First-principles data

According to r2SCAN+rVV10, C4H9N3O2 [P21/c] has a mean Bader charge on carbon atoms of 1.06 e, a mean Bader charge on hydrogen atoms of 0.26 e, a mean Bader charge on oxygen atoms of -1.29 e and a mean Bader charge on nitrogen atoms of -1.33 e.

According to r2SCAN meta-GGA, orthorhombic Sc<sub>3</sub>Rh<sub>4</sub>As<sub>4</sub> [Immm] (remark: metallic, and in good metals electrons carry most of the heat) has a Pugh's ratio B/G of 2.30, a longitudinal sound velocity v<sub>L</sub> of 5.67 km/s, a S-wave velocity V<sub>S</sub> of 2.98 km/s, a mean sound speed of 3.33 km/s, a Θ<sub>D</sub> of 390 K and a glass limit of κ<sub>lat</sub> of 1.0 W/(m K).

According to r2SCAN+rVV10, monoclinic Na<sub>2</sub>Ag<sub>2</sub>NpTe<sub>4</sub> [C2/m] has an energy above hull (E<sub>hull</sub>) of 20 meV atom⁻¹, an atomization energy per atom of 3.43 eV/atom, a calculated density of 6.54 g cm⁻³ and a formation energy per atom including spin-orbit coupling of -0.801 eV/atom.

At the r2SCAN+U level, LiFeSi<sub>2</sub>O<sub>6</sub> pyroxene [C2/c] shows an electron m* (∥ c) of 9.1 m_e.